Relaxed structures from a DFT study of Sn on Ga's site at the As core of the Lomer edge dislocation in GaAs (F-43m)

They can include metastable forms and reference structures, such as a clean host or a free molecule. Learned potentials proposed many of the starting structures, and made any amorphous part.

The defect in the dipole's cell (As280Ga279Sn, charge -1), relaxed in r2SCAN:
560
Lattice="19.9079 -20.1493 -2.0116 19.9108 20.1493 1.9971 0 0 16.0337" pbc="T T T"
As 30.456 -4.981 -0.178
Ga 32.571 -6.437 -0.097
Ga 19.965 -17.991 -0.007
As 22.055 -16.559 -0.009
As 18.092 -16.493 -0.007
Ga 24.43 -12.284 -0.01
Ga 20.443 -12.243 -0.008
Ga 16.543 -12.142 -0.006
Ga 12.628 -11.982 -0.005
As 26.504 -10.889 -0.011
As 18.529 -10.754 -0.007
As 22.453 -10.809 -0.009
As 10.612 -10.677 -0.004
As 14.634 -10.68 -0.006
Ga 8.632 -6.678 -0.004
Ga 12.595 -6.677 -0.006
Ga 16.492 -6.566 -0.007
Ga 20.36 -6.475 -0.009
Ga 24.37 -6.461 -0.009
Ga 28.399 -6.415 -0.036
As 10.613 -5.364 -0.004
As 6.728 -5.226 -0.003
As 14.499 -5.226 -0.005
As 18.346 -5.037 -0.007
As 22.303 -5.026 -0.006
As 26.326 -4.96 0.01
As 34.697 -4.972 -0.009
Ga 9.4 -1.24 -0.004
Ga 11.832 -1.241 -0.005
Ga 5.564 -0.821 -0.003
Ga 15.669 -0.821 -0.007
Ga 1.563 -0.735 -0.004
Ga 19.676 -0.738 -0.008
Ga 23.704 -0.688 -0.005
Ga 37.372 -0.676 -0.025
Ga 27.728 -0.632 0.07
As 19.587 -19.386 2.002
Ga 18.301 -15.082 1.999
Ga 22.262 -15.137 1.997
As 20.335 -13.664 1.997
As 24.347 -13.737 1.995
As 16.474 -13.518 1.998
Ga 18.527 -9.36 1.998
Ga 22.454 -9.363 1.995
Ga 26.494 -9.397 1.994
Ga 10.612 -9.335 2
Ga 14.623 -9.335 1.998
As 8.604 -8.019 2.001
As 12.62 -8.018 1.999
As 16.574 -7.934 1.998
As 20.465 -7.9 1.996
As 24.457 -7.927 1.995
As 28.496 -7.886 1.993
Sn 31.789 -4.2 1.992
Ga 10.616 -4.032 2
Ga 6.854 -3.866 2.001
Ga 14.381 -3.865 1.999
Ga 18.142 -3.624 1.997
Ga 22.093 -3.589 1.996
Ga 34.983 -3.458 1.992
Ga 26.191 -3.432 1.994
As 8.796 -2.513 2
As 12.437 -2.514 2
As 5.139 -2.211 2.002
As 16.097 -2.212 1.998
As 20.019 -2.143 1.997
As 23.997 -2.109 1.996
As 37.113 -2.081 1.991
As 28.178 -2.028 1.994
As 33.136 -1.808 1.991
Ga 8.188 1.912 2.002
Ga 13.043 1.911 1.999
Ga 4.063 2.102 2.003
Ga 17.169 2.101 1.997
Ga 21.178 2.151 1.996
Ga 25.101 2.222 1.996
Ga 35.947 2.235 1.99
Ga 28.794 2.663 1.994
Ga 32.252 2.678 1.992
As 10.614 3.108 2.001
As 6.246 3.469 2.002
As 14.984 3.468 1.999
As 19.086 3.587 1.998
As 23.048 3.652 1.996
As 26.77 3.925 1.994
As 34.277 3.933 1.992
As 30.518 4.275 1.993
Ga 8.596 7.717 2
Ga 12.629 7.718 1.998
Ga 16.706 7.864 1.999
Ga 20.695 7.903 1.997
Ga 24.593 8.004 1.995
Ga 28.507 8.167 1.994
As 10.611 9.238 2
As 14.63 9.26 1.998
As 18.683 9.339 1.999
As 22.607 9.394 1.995
As 26.5 9.469 1.994
Ga 24.645 13.583 1.994
Ga 16.762 13.688 1.995
Ga 20.776 13.673 1.996
As 18.833 15.126 2.001
As 22.791 15.112 1.997
Ga 27.728 -0.632 3.918
Ga 19.964 -17.991 4.008
As 22.054 -16.559 4.002
As 18.098 -16.486 4.011
Ga 24.43 -12.284 4
Ga 20.442 -12.243 4.002
Ga 16.542 -12.142 4.003
Ga 12.627 -11.981 4.003
As 26.504 -10.889 3.999
As 18.529 -10.754 4.002
As 22.453 -10.809 4
As 10.612 -10.676 4.004
As 14.634 -10.68 4.003
Ga 8.632 -6.678 4.005
Ga 12.595 -6.677 4.003
Ga 16.492 -6.566 4.003
Ga 20.36 -6.475 4.001
Ga 24.37 -6.46 3.997
Ga 28.399 -6.415 4.022
As 10.613 -5.364 4.004
As 6.728 -5.226 4.005
As 14.499 -5.226 4.003
As 18.346 -5.037 4
As 22.303 -5.026 3.998
As 26.326 -4.96 3.977
As 34.699 -4.971 3.994
Ga 9.4 -1.24 4.005
Ga 11.832 -1.241 4.005
Ga 5.564 -0.82 4.008
Ga 15.669 -0.821 4.003
Ga 1.563 -0.735 4.011
Ga 19.675 -0.738 4.002
Ga 23.703 -0.688 3.996
Ga 37.372 -0.675 4.006
As 7.757 0.531 4.006
As 13.475 0.531 4.003
As 3.693 0.7 4.009
As 17.541 0.698 4.002
As 21.564 0.753 4.002
As 25.577 0.849 4.007
As 35.505 0.872 4.021
As 29.263 1.313 3.996
As 31.761 1.344 3.996
Ga 10.614 4.635 4.005
Ga 6.404 4.911 4.007
Ga 14.825 4.911 4.003
Ga 18.877 5.009 4.002
Ga 22.839 5.061 4.002
Ga 26.677 5.298 3.997
Ga 34.371 5.304 3.998
Ga 30.522 5.573 3.997
As 8.58 6.213 4.005
As 12.648 6.213 4.004
As 16.79 6.41 4.003
As 20.804 6.482 4.002
As 24.663 6.628 3.999
As 28.512 6.834 3.998
As 32.532 6.834 3.997
Ga 10.616 10.747 4.004
Ga 14.631 10.756 4.003
Ga 18.678 10.787 4.002
Ga 22.608 10.788 4
Ga 26.512 10.813 3.999
As 16.672 12.225 4.003
As 20.669 12.249 4.001
As 24.562 12.215 3.999
As 12.625 12.273 4.003
Ga 23.01 16.524 4
Ga 19.082 16.559 4.002
As 21.14 18.012 4.001
Ga 32.572 -6.435 4.079
Ga 33.342 -0.532 4.052
As 30.456 -4.979 4.162
As 19.558 -19.399 6.006
Ga 18.301 -15.08 6.014
Ga 22.26 -15.137 6.007
As 20.335 -13.662 6.009
As 24.346 -13.737 6.004
As 16.473 -13.517 6.008
Ga 18.527 -9.36 6.007
Ga 22.454 -9.362 6.004
Ga 26.486 -9.414 6.015
Ga 10.612 -9.334 6.008
Ga 14.623 -9.334 6.007
As 8.604 -8.018 6.01
As 12.62 -8.018 6.008
As 16.574 -7.934 6.007
As 20.466 -7.9 6.005
As 24.46 -7.929 6.001
As 28.485 -7.909 6.018
Ga 10.614 -4.031 6.008
Ga 6.845 -3.865 6.009
Ga 14.385 -3.865 6.008
Ga 18.157 -3.624 6.005
Ga 22.128 -3.592 6.001
Ga 26.222 -3.524 5.994
Ga 34.839 -3.518 5.993
Ga 30.48 -3.346 6.022
As 8.791 -2.513 6.009
As 12.438 -2.515 6.009
As 5.123 -2.213 6.01
As 16.106 -2.214 6.006
As 20.042 -2.146 6.004
As 24.053 -2.114 5.998
As 37.003 -2.108 5.997
As 28.194 -1.998 5.975
As 32.841 -2.014 5.987
Ga 8.187 1.911 6.011
Ga 13.044 1.91 6.008
Ga 4.062 2.102 6.014
Ga 17.171 2.1 6.006
Ga 21.181 2.149 6.006
Ga 25.105 2.219 6.007
Ga 35.96 2.24 6.021
Ga 28.788 2.669 5.986
Ga 32.252 2.684 5.992
As 10.614 3.107 6.009
As 6.245 3.469 6.011
As 14.986 3.468 6.008
As 19.088 3.586 6.007
As 23.05 3.65 6.009
As 26.766 3.929 6.003
As 34.281 3.933 6.003
As 30.516 4.277 6.002
Ga 8.596 7.718 6.01
Ga 12.63 7.718 6.009
Ga 16.707 7.864 6.007
Ga 20.695 7.903 6.006
Ga 24.594 8.004 6.003
Ga 28.507 8.167 6.002
As 10.611 9.238 6.009
As 14.63 9.26 6.008
As 18.683 9.339 6.006
As 22.608 9.394 6.004
As 26.5 9.469 6.003
Ga 24.645 13.583 6.004
Ga 16.763 13.688 6.011
Ga 20.777 13.673 6.007
As 18.834 15.126 6.002
As 22.791 15.112 6.004
Ga 19.95 -17.999 8.009
As 22.044 -16.565 8.007
As 18.075 -16.505 8.009
Ga 24.425 -12.289 8.012
Ga 20.444 -12.239 8.01
Ga 16.541 -12.14 8.011
Ga 12.626 -11.979 8.012
As 26.501 -10.899 8.015
As 18.528 -10.753 8.011
As 22.454 -10.807 8.008
As 10.611 -10.674 8.013
As 14.633 -10.678 8.011
Ga 8.63 -6.677 8.014
Ga 12.595 -6.676 8.012
Ga 16.496 -6.564 8.011
Ga 20.368 -6.474 8.008
Ga 24.378 -6.469 8.005
Ga 28.463 -6.382 8.004
Ga 32.578 -6.382 8.009
As 10.612 -5.363 8.013
As 6.725 -5.225 8.014
As 14.501 -5.226 8.012
As 18.353 -5.037 8.009
As 22.317 -5.026 8.007
As 26.353 -4.975 8.005
As 34.691 -4.974 8.002
As 30.521 -4.851 8.013
Ga 9.398 -1.239 8.013
Ga 11.831 -1.24 8.012
Ga 5.553 -0.822 8.015
Ga 15.676 -0.823 8.01
Ga 1.541 -0.74 8.016
Ga 19.69 -0.742 8.009
Ga 23.728 -0.7 8.004
Ga 37.324 -0.693 8.003
Ga 27.812 -0.626 7.996
Ga 33.231 -0.623 7.998
As 7.75 0.528 8.014
As 13.478 0.528 8.011
As 3.679 0.695 8.016
As 17.55 0.695 8.009
As 21.583 0.746 8.007
As 25.615 0.824 8.006
As 35.435 0.828 8.002
As 29.278 1.342 8.002
As 31.767 1.345 8.001
Ga 10.614 4.632 8.014
Ga 6.402 4.91 8.015
Ga 14.827 4.909 8.012
Ga 18.88 5.007 8.011
Ga 22.841 5.059 8.012
Ga 26.678 5.301 8.006
Ga 34.367 5.306 8.005
Ga 30.52 5.574 8.006
As 8.579 6.211 8.014
As 12.648 6.21 8.012
As 16.792 6.409 8.011
As 20.805 6.481 8.011
As 24.663 6.629 8.008
As 28.512 6.837 8.008
As 32.53 6.837 8.006
Ga 10.605 10.728 8.023
Ga 14.655 10.725 8.031
Ga 18.684 10.783 8.012
Ga 22.61 10.787 8.009
Ga 26.513 10.814 8.007
As 16.676 12.216 8.012
As 20.671 12.248 8.01
As 24.562 12.215 8.008
Ga 22.984 16.525 8.008
Ga 19.016 16.556 8.008
As 21.099 18.005 8.008
As 12.647 12.209 8.062
As 19.557 -19.399 10.013
Ga 18.3 -15.081 10.004
Ga 22.256 -15.142 10.01
As 20.334 -13.664 10.009
As 24.341 -13.746 10.01
As 16.472 -13.518 10.013
Ga 18.529 -9.359 10.014
Ga 22.455 -9.363 10.012
Ga 26.496 -9.397 10.011
Ga 30.519 -9.405 10.009
Ga 10.613 -9.333 10.018
Ga 14.624 -9.333 10.016
As 8.603 -8.018 10.018
As 12.621 -8.017 10.016
As 16.575 -7.933 10.015
As 20.469 -7.898 10.013
As 24.463 -7.928 10.012
As 28.507 -7.879 10.01
Ga 10.613 -4.031 10.017
Ga 6.843 -3.864 10.018
Ga 14.386 -3.864 10.016
Ga 18.16 -3.624 10.014
Ga 22.133 -3.596 10.012
Ga 26.224 -3.521 10.011
Ga 34.823 -3.52 10.009
Ga 30.519 -3.371 10.009
As 8.789 -2.513 10.017
As 12.438 -2.515 10.017
As 5.119 -2.214 10.019
As 16.109 -2.214 10.014
As 20.047 -2.148 10.014
As 24.058 -2.116 10.012
As 36.989 -2.114 10.007
As 28.219 -2.019 10.011
As 32.825 -2.02 10.009
Ga 8.182 1.908 10.018
Ga 13.047 1.908 10.015
Ga 4.053 2.098 10.02
Ga 17.177 2.097 10.013
Ga 21.191 2.144 10.012
Ga 25.124 2.205 10.012
Ga 35.923 2.209 10.007
Ga 28.79 2.674 10.01
Ga 32.256 2.676 10.009
As 10.614 3.102 10.016
As 6.239 3.464 10.017
As 14.989 3.464 10.014
As 19.096 3.581 10.012
As 23.063 3.64 10.013
As 26.768 3.93 10.011
As 34.278 3.933 10.008
As 30.522 4.274 10.01
Ga 8.594 7.71 10.022
Ga 12.63 7.71 10.019
Ga 16.714 7.853 10.021
Ga 20.697 7.902 10.014
Ga 24.595 8.005 10.012
Ga 28.507 8.17 10.011
As 10.609 9.228 10.024
As 14.638 9.243 10.028
As 18.685 9.336 10.016
As 22.608 9.394 10.013
As 26.5 9.471 10.012
Ga 24.641 13.585 10.012
Ga 16.759 13.68 10.014
Ga 20.77 13.674 10.014
As 18.821 15.123 10.013
As 22.784 15.112 10.013
Ga 19.963 -17.992 12.011
As 22.053 -16.561 12.015
As 18.097 -16.487 12.007
Ga 24.425 -12.291 12.01
Ga 20.441 -12.244 12.015
Ga 16.542 -12.142 12.018
Ga 12.627 -11.981 12.02
As 26.5 -10.9 12.005
As 18.528 -10.754 12.018
As 22.452 -10.81 12.015
As 10.612 -10.676 12.021
As 14.634 -10.68 12.019
Ga 8.63 -6.677 12.022
Ga 12.595 -6.676 12.02
Ga 16.496 -6.564 12.019
Ga 20.368 -6.474 12.018
Ga 24.378 -6.469 12.018
Ga 28.463 -6.382 12.016
Ga 32.578 -6.382 12.008
As 10.612 -5.363 12.021
As 6.725 -5.225 12.022
As 14.501 -5.226 12.02
As 18.353 -5.037 12.018
As 22.317 -5.026 12.019
As 26.354 -4.975 12.017
As 34.691 -4.974 12.015
As 30.521 -4.851 12.006
Ga 9.397 -1.239 12.021
Ga 11.831 -1.24 12.02
Ga 5.553 -0.822 12.023
Ga 15.676 -0.822 12.019
Ga 1.541 -0.74 12.024
Ga 19.69 -0.742 12.018
Ga 23.728 -0.7 12.02
Ga 37.324 -0.693 12.011
Ga 27.812 -0.626 12.026
Ga 33.231 -0.623 12.019
As 7.75 0.528 12.023
As 13.478 0.528 12.019
As 3.678 0.695 12.024
As 17.551 0.695 12.018
As 21.583 0.746 12.018
As 25.615 0.824 12.019
As 35.434 0.828 12.012
As 29.277 1.341 12.018
As 31.767 1.344 12.018
Ga 10.614 4.627 12.02
Ga 6.4 4.905 12.022
Ga 14.828 4.904 12.019
Ga 18.885 5.001 12.017
Ga 22.842 5.058 12.014
Ga 26.679 5.301 12.017
Ga 34.367 5.306 12.012
Ga 30.52 5.574 12.014
As 8.577 6.202 12.021
As 12.648 6.203 12.02
As 16.799 6.397 12.018
As 20.807 6.479 12.016
As 24.664 6.628 12.015
As 28.512 6.836 12.013
As 32.53 6.836 12.012
Ga 14.641 10.751 12.02
Ga 18.683 10.782 12.019
Ga 22.608 10.788 12.017
Ga 26.512 10.815 12.016
As 16.675 12.22 12.02
As 20.668 12.249 12.018
As 24.561 12.216 12.016
As 12.628 12.269 12.02
Ga 22.979 16.525 12.017
Ga 19.007 16.554 12.019
As 21.091 18.003 12.017
As 19.587 -19.387 14.017
Ga 18.3 -15.082 14.019
Ga 22.262 -15.137 14.02
As 20.335 -13.664 14.021
As 24.347 -13.737 14.019
As 16.474 -13.518 14.023
Ga 18.527 -9.361 14.022
Ga 22.453 -9.364 14.019
Ga 26.485 -9.415 14.005
Ga 10.613 -9.335 14.025
Ga 14.623 -9.335 14.023
As 8.604 -8.019 14.026
As 12.621 -8.018 14.024
As 16.574 -7.935 14.023
As 20.465 -7.9 14.021
As 24.459 -7.93 14.021
As 28.484 -7.91 14.002
Ga 10.614 -4.031 14.026
Ga 6.845 -3.864 14.026
Ga 14.385 -3.865 14.024
Ga 18.157 -3.624 14.023
Ga 22.128 -3.592 14.024
Ga 26.222 -3.524 14.027
Ga 34.838 -3.519 14.025
Ga 30.481 -3.346 13.997
As 8.79 -2.513 14.025
As 12.438 -2.515 14.025
As 5.123 -2.213 14.028
As 16.106 -2.214 14.023
As 20.042 -2.146 14.023
As 24.053 -2.114 14.026
As 37.002 -2.108 14.017
As 28.194 -1.998 14.047
As 32.841 -2.014 14.031
Ga 8.186 1.909 14.026
Ga 13.045 1.908 14.023
Ga 4.061 2.1 14.026
Ga 17.172 2.099 14.021
Ga 21.182 2.148 14.021
Ga 25.105 2.219 14.019
Ga 35.959 2.239 13.993
Ga 28.789 2.668 14.035
Ga 32.252 2.684 14.026
As 10.614 3.104 14.026
As 6.243 3.466 14.027
As 14.986 3.465 14.024
As 19.09 3.583 14.023
As 23.051 3.649 14.017
As 26.767 3.928 14.019
As 34.281 3.932 14.014
As 30.516 4.277 14.017
Ga 8.594 7.709 14.021
Ga 12.63 7.71 14.021
Ga 16.714 7.853 14.017
Ga 20.697 7.901 14.02
Ga 24.594 8.004 14.02
Ga 28.508 8.167 14.019
As 10.609 9.228 14.017
As 14.638 9.242 14.011
As 18.685 9.335 14.022
As 22.608 9.394 14.02
As 26.501 9.469 14.019
Ga 24.641 13.585 14.02
Ga 16.759 13.68 14.026
Ga 20.77 13.674 14.022
As 18.821 15.123 14.024
As 22.784 15.112 14.022
Ga 33.342 -0.531 15.966
As 7.756 0.531 16.031
As 13.475 0.53 16.028
As 3.693 0.7 16.032
As 17.541 0.697 16.026
As 21.564 0.752 16.025
As 25.578 0.849 16.018
As 35.505 0.872 15.993
As 29.263 1.313 16.024
As 31.761 1.344 16.022
Ga 10.614 4.632 16.029
Ga 6.403 4.91 16.03
Ga 14.826 4.909 16.027
Ga 18.878 5.008 16.026
Ga 22.839 5.061 16.024
Ga 26.677 5.298 16.025
Ga 34.371 5.303 16.019
Ga 30.522 5.573 16.023
As 8.579 6.211 16.03
As 12.648 6.21 16.029
As 16.791 6.409 16.028
As 20.804 6.482 16.025
As 24.663 6.628 16.024
As 28.512 6.834 16.023
As 32.532 6.834 16.021
Ga 10.604 10.727 16.019
Ga 14.655 10.724 16.009
Ga 18.684 10.782 16.026
Ga 22.61 10.787 16.024
Ga 26.513 10.813 16.024
As 12.647 12.208 15.977
As 16.676 12.215 16.027
As 20.671 12.248 16.025
As 24.562 12.215 16.023
Ga 22.984 16.525 16.026
Ga 19.015 16.556 16.03
As 21.099 18.005 16.027
